Computed values

Crystal & Space group & Functional & Remark & Result \\
\hline
Cu3Zn & P63/mmc & r²SCAN & - & atomic volume 12 Å³/atom \\
PrFe$_4$B$_4$ & #86 & r²SCAN & metallic, and in good metals electrons carry most of the heat & bulk/shear modulus ratio 1.42; v$_l$ 6.65 km s⁻¹; transverse acoustic velocity 4.01 km s⁻¹; average sound velocity 4.43 km s⁻¹; θ$_D$ 594 K; minimum lattice thermal conductivity 1.7 W/(m·K) \\
Rb$_2$NaIrCl$_6$ & #164 & r²SCAN+rVV10 & - & energy above hull (E$_{hull}$) 0.0 meV/atom; cohesion energy 3.52 eV per atom; crystallographic density D$_x$ 3.70 g cm⁻³; spin-orbit-corrected formation energy per atom -1.697 eV per atom \\
ScZrRuAg & #99 & r²SCAN & - & atomic volume 19 Å³/atom \\
Ca$_3$Ta$_3$VN$_8$ & #166 & HSE & - & computed E$_{gap}$ 0.0 eV \\
K$_2$Mn$_2$O$_3$ & #14 & r²SCAN+U & - & maximum sphere-projected spin moment 3.91 Bohr magnetons; altermagnetic stabilisation energy, min E$_{other}$ − min E$_{AM}$ -30 meV per magnetic atom \\
CoV$_5$O$_{12}$ & #1 & r²SCAN+U shifted to the HSE06 gap & - & computed absorption edge offset above E$_g$ 0.14 eV; threshold energy for direct absorption of 10 per micrometer 1.12 eV; direct contribution to the absorption coefficient at 589 nm 15 per μm; theoretical maximum power conversion efficiency of a 0.5 μm thick solar cell from direct absorption 25.0 % \\
Pt6Zn8Ga & R-3 & r²SCAN & - & number of 5d electrons per platinum atom in filled states 9.3; barycentre of the filled part of the Pt 5d band referenced to the Fermi energy -3.42 eV; number of 3d electrons per zinc atom in filled states 10; barycentre of the filled part of the Zn 3d band referenced to the Fermi energy -7.22 eV; number of 4s electrons per gallium atom in filled states 1.3; barycentre of the filled part of the Ga 4s band referenced to the Fermi energy -7.14 eV \\
Tl$_2$MgTe$_2$ & #72 & r²SCAN+rVV10 & - & m$_e$* along c 0.29 m_e; electron effective mass along a 0.29 m_e; electron effective mass along the b axis 0.54 m_e \\
ZrNiAs2 & P4/nmm & r²SCAN & - & minimum Ni–As interatomic distance 2.37 Å; first-neighbor distance r(As–As) 2.69 Å; minimum Zr–As interatomic distance 2.85 Å \\
CaNi$_2$Si & #194 & r²SCAN & - & unscreened Drude plasma energy 5.58 eV; minimum unscreened ħω_p over polarizations 2.67 eV; position of the lowest plasmon resonance 4.29 eV; above-plasmon transparency window width 0.00 eV; plasmonic quality factor −ε$_1$/ε$_2$ at 633 nm 0.26; solar absorptance of an opaque sample 40 % \\
Y2Co3Al14 & P63/mmc & r²SCAN & - & computed E$_{gap}$ 0.0 eV \\
C$_8$H$_{12}$CuN$_2$O$_8$S$_2$ & #14 & r²SCAN+rVV10 & - & formation enthalpy -0.6 eV per atom \\
Hf$_2$Zn & #140 & r²SCAN & - & ε$_2$^inter(3 eV) 13; ε$_2$^inter(5 eV) 5.4 \\
MgPdGa$_6$ & #12 & r²SCAN & - & EFG tensor eigenvalue V$_{zz}$ for Mg 1.60 ×10²¹ V/m²; magnesium electric field gradient (EFG) asymmetry parameter 0.75; unsigned quadrupole coupling constant (QCC) of Mg 7.71 MHz; highest nuclear quadrupole resonance frequency of magnesium 2.12 MHz; EFG tensor eigenvalue V$_{zz}$ for Pd 4.77 ×10²¹ V/m²; palladium electric field gradient (EFG) asymmetry parameter 0.70 \\
C$_{15}$H$_{10}$BF$_2$N$_3$O$_2$ & #2 & HSE & - & computed E$_{gap}$ 2.1 eV \\
Na$_3$FeRh$_2$O$_6$ & #12 & r²SCAN+U & - & electron effective mass 40.00 m_e \\
RbSr2USe5 & Immm & r²SCAN+rVV10 & - & total magnetic moment per atom 0.0 μB/atom \\
Zr$_3$Ru$_2$Rh & #123 & r²SCAN & - & ρλ figure of merit along the worst transport axis 14.8 ×10⁻¹⁶ Ω m² \\
TiNbCu$_2$Sn$_4$ & #99 & r²SCAN & - & ε$_2$^inter(0.5 eV) 50; ε$_2$^inter(0.75 eV) 29; ε$_2$^inter(1 eV) 25; ε$_2$^inter(1.25 eV) 29; ε$_2$^inter(1.5 eV) 33; ε$_2$^inter(2 eV) 32 \\
gallium & #12 & r²SCAN & - & ρλ figure of merit along the worst transport axis 7.81 ×10⁻¹⁶ Ω m² \\
Co$_2$RhSe$_6$ & #12 & r²SCAN & - & atomic volume 18 Å³/atom \\
Sc$_3$Ag$_4$Al$_4$ & #71 & r²SCAN & - & ρλ figure of merit along the worst transport axis 36.6 ×10⁻¹⁶ Ω m² \\
HfW2O8 & P-3m1 & r²SCAN+rVV10 & - & average net Bader charge per Hf atom 2.84 e; average net Bader charge per W atom 3.00 e; average net Bader charge per O atom -1.10 e \\